Calculated properties

## In6IrMg2Sc2 (P4/mmm)
r²SCAN results
bulk elastic modulus: 74 GPa

## RaBOF3 (P21/c)
r²SCAN results
shortest B–O bond length: 1.42 Å
shortest B–F bond length: 1.45 Å
shortest Ra–F bond length: 2.73 Å

## Ti4GaPN2 (P-6m2)
r²SCAN results
ρλ product along the least favorable axis: 22.8 ×10⁻¹⁶ Ω m²

## InBa6N (C2/m)
r2SCAN+rVV10 results
number of electrons in occupied 5p states per Ba atom: 6.0
occupied Ba 5p band centre relative to EF: -14.34 eV
number of electrons in occupied 5s states per In atom: 1.7
occupied In 5s band centre relative to EF: -4.81 eV
number of electrons in occupied 5p states per In atom: 3.2
occupied In 5p band centre relative to EF: -0.75 eV

## C6H14CuN2O5 (C2/c)
r2SCAN+rVV10 results
mean Bader charge on nitrogen atoms: -1.15 e
mean Bader charge on hydrogen atoms: 0.24 e
mean Bader charge on copper atoms: 1.17 e
mean Bader charge on carbon atoms: 0.67 e
mean Bader charge on oxygen atoms: -1.26 e

## Bi2FeGaO6 (P21/c)
r2SCAN+U shifted to the HSE06 gap results
RI (λ = 589 nm, close to the ac-plane normal): 2.59
refractive index at 589 nm for light polarized nearly perpendicular to the ab plane: 2.61
principal refractive index at 589 nm (6° from a): 2.63

## Bi4CaO9 (P2/c)
r²SCAN results
C11: 137 GPa
C12: 25.4 GPa
C13: 63.6 GPa
C22: 134 GPa
C23: 60.8 GPa
C33: 200 GPa

## InAuY2 (P4/mmm)
r²SCAN results
enthalpy of formation: -0.77 eV per atom

## Rb2VO8P2 (P212121)
r2SCAN+U shifted to the HSE06 gap results
photon energy at which the direct absorption coefficient reaches 1 μm⁻¹: 5.82 eV
theoretical absorption onset energy minus bandgap: 1.45 eV
photon energy at which the direct absorption coefficient reaches 10 μm⁻¹: 5.91 eV
direct-transition absorption coefficient α(589 nm): 0.00 per μm
ideal PCE at 0.5 μm absorber thickness (direct transitions only): 0.0 %

## Cr6PdS8 (R-3)
HSE06 results
theoretical direct band gap: 0.86 eV

## ordered LiMg0.5Hg1.5 (P4/mmm)
r²SCAN results
ε″ (interband, 3 eV): 3.6
ε″ (interband, 5 eV): 2.1

## AgRb2CsS2 (Pnnm)
r2SCAN+rVV10 results
mean Cs Bader volume: 37.5 Å^3
mean Rb Bader volume: 28.1 Å^3
mean Ag Bader volume: 32.5 Å^3
mean S Bader volume: 37.6 Å^3